Computed values

When tetragonal La<sub>5</sub>AsS<sub>4</sub> (I4/mmm) is calculated with r2SCAN+rVV10, the 400–700 nm absorption cross section per volume of a sphere in water in the small-particle limit is 24 μm²/μm³ and the 700–1350 nm absorption cross section per volume of a sphere in water in the small-particle limit is 26 μm²/μm³.
We ran DFT-r2SCAN on monoclinic Nb<sub>2</sub>Pd<sub>5</sub>Pt<sub>5</sub> (C2/m) and found that its 400–700 nm absorption cross section per volume of a sphere in water in the small-particle limit is 8.2 μm²/μm³ and its 700–1350 nm absorption cross section per volume of a sphere in water in the small-particle limit is 2.8 μm²/μm³.
When Sc2ZrZnN (P4/mmm) is calculated with DFT-r2SCAN, the 400–700 nm absorption cross section per volume of a sphere in water in the small-particle limit is 13 μm²/μm³ and the 700–1350 nm absorption cross section per volume of a sphere in water in the small-particle limit is 4.3 μm²/μm³.
We ran DFT-r2SCAN on Ba2CuAu6Si (R-3m) and found that its 400–700 nm absorption cross section per volume of a sphere in water in the small-particle limit is 24 μm²/μm³ and its 700–1350 nm absorption cross section per volume of a sphere in water in the small-particle limit is 7.0 μm²/μm³.
When tetragonal Ta<sub>2</sub>Cu (I4/mmm) is calculated with DFT-r2SCAN, the 400–700 nm absorption cross section per volume of a sphere in water in the small-particle limit is 14 μm²/μm³ and the 700–1350 nm absorption cross section per volume of a sphere in water in the small-particle limit is 4.4 μm²/μm³.
We ran DFT-r2SCAN on cubic La<sub>6</sub>Mg<sub>23</sub>Ru (Fm-3m) and found that its 400–700 nm absorption cross section per volume of a sphere in water in the small-particle limit is 16 μm²/μm³ and its 700–1350 nm absorption cross section per volume of a sphere in water in the small-particle limit is 3.6 μm²/μm³.
We ran DFT-r2SCAN on orthorhombic Y<sub>3</sub>Ru<sub>3</sub>Zn<sub>8</sub> (Immm) and found that its 400–700 nm absorption cross section per volume of a sphere in water in the small-particle limit is 19 μm²/μm³ and its 700–1350 nm absorption cross section per volume of a sphere in water in the small-particle limit is 3.9 μm²/μm³.
When orthorhombic Mg<sub>2</sub>Ir<sub>2</sub>Sn (Immm) is calculated with DFT-r2SCAN, the 400–700 nm absorption cross section per volume of a sphere in water in the small-particle limit is 19 μm²/μm³ and the 700–1350 nm absorption cross section per volume of a sphere in water in the small-particle limit is 7.3 μm²/μm³.